DFT results

[rev-vdW-DF2] CdAlInSeTe3 (P1) (remark: doubtful: it includes the strain energy of another functional's geometry): energy of mixing from CdAl2SeTe3 and CdIn2SeTe3 in the P1 structure = -2.975 meV/atom